At the DFT-PBEsol level, Ir substituting for Co (16-fold site) in FeCo2 in R3m (1 in 16) shows a lattice constant a of 4.575 Å, a lattice constant c of 11.08 Å, a mean distance from the doped site to its 16 nearest neighbours of 2.716 Å and a change in volume per atom of 0.944 %. According to DFT-PBEsol, Re substituting for Zr in ZrS in P4/nmm (1 in 16) has a density of states within about 0.4 eV of the Fermi level of 0.525 states/eV per atom. At the DFT-HSE06 level, the (010) surface of Co3PdNi6 in P21/m (3.5 Å film) shows a calculated band gap of 0.00 eV. According to r²SCAN+D3(BJ), Pb substituting for Te in hexagonal GaTe in P63/mmc (1 in 16) (remark: doubtful) has a lattice constant c of 16.98 Å. According to r²SCAN+SOC, a neutral Se interstitial in Y4AsSe3 in Cmmm (32-atom cell, from the pure elements) (remark: doubtful: it includes the strain energy of another functional's geometry) has a formation energy of 1.50 eV. According to r²SCAN+D3(BJ), Sn3GeS4Se4 in P222 has a volume of 30.3 Å³/atom. According to DFT-HSE06, As substituting for Te (site 4 of 4) in a sheet of ZrTiSe2Te2 (1 in 12) has a density of states within about 0.4 eV of the Fermi level of 0.106 states/eV per atom. Experiment gives undoped WO3 (phase not stated) a band gap of 2.6 eV (direct). According to PBE0, Co substituting for W in tetragonal WO3 in P4/ncc (1 in 8) has a calculated widest gap near the Fermi level of 2.323 eV, a calculated gap between filled and empty levels of 2.323 eV, a net spin moment of the cell of 3 μB and a largest spin moment on one atom of 0.895 μB.